DFT results

Nb on Hf's site next to interstitial F in monoclinic HfO2 (P21/c) (charge -1, spin 1/2, about C1 symmetry, nucleus: Hf with 7 O at 2.04 to 2.26 Å, 3.44 Å from the atom with the most spin) was studied in HSE06 (remark: hardly checked against measurements for such a metal; the isotropic part lacks core polarization), where its isotropic hyperfine coupling constant of ¹⁷⁷Hf equals 13.1 MHz and its axial part (A∥ − A_iso)/2 of the ¹⁷⁷Hf hyperfine tensor equals -0.32 MHz. Within r²SCAN ΔSCF, an In atom (with a share of the trapped electrons; neighbours O at 2.10, 2.14, 2.25, 2.34 and 2.59 Å; nearest metal Ga at 2.91 Å; 1.86 Å from the defect) at an O vacancy with one H 2.6 Å away (charge -1; as H on metal; the missing O was bonded to 1 In and 2 Ga; the metals nearest to the vacant site are Ga at 1.4 Å, In at 1.9 Å, Ga at 2.1 Å, Zn at 3.1 Å and Ga at 3.4 Å) in amorphous indium gallium zinc oxide with an atomic ratio of In:Ga:Zn = 1:4:1 (remark: not checked against measurements; a learned potential made the glass; metals trap two of the electrons, and in HSE06 such forms are almost never as stable as charge +1; without the cell's charged background, about 0.2 eV higher per unit of positive charge) is found to have an In 3d core-level binding energy shift relative to the In average in the defect-free film of -0.45 eV. Within PBE0-D3(BJ)/SMD//B3LYP-D4, the aqueous-phase oxidation of GeH2(OH)-SGeH3 (a model cluster for GeS2) with H2O2 at the Ge-S bond (3 further explicit waters, etchant at 1 mol/L, multistep oxidation) (remark: this method missed its lab check) is found to have a complexation free energy at 25 °C (reactant complex minus separated reactants) of 17.5 kJ mol⁻¹, a ΔG(TS1) relative to the separated reactants, S-O bond forming and O-O bond breaking, 25 °C of 129.9 kJ mol⁻¹, a Gibbs energy of the first intermediate relative to the separated reactants (with the bond whole after the oxidant has split, 25 °C) of -63.3 kJ/mol and a relative Gibbs energy of TS2 (2 H transfers, 25 °C, separated reactants = 0) of -56.3 kJ mol⁻¹. Within r²SCAN, a Zn atom (bonded to 5 O; 2.41 Å from the defect) at an O vacancy (charge +2; the missing O was bonded to 1 In, 2 Ga and 1 Zn; nearest metals Zn at 2.4 Å, Ga at 2.5 Å, In at 2.8 Å, Ga at 2.9 Å and Ga at 3.5 Å) in amorphous In-Ga-Zn oxide (In:Ga:Zn = 3:2:1) (remark: not checked against measurements; a learned potential made the glass; without the cell's charged background, about 0.2 eV higher per unit of positive charge; with the core hole its sign may differ) is found to have a Zn 1s BE shift (initial state only) vs. mean Zn BE of the defect-free film of 0.46 eV and a ΔEB(Zn 1s, initial state) with respect to the same site in the defect-free cell of 0.21 eV.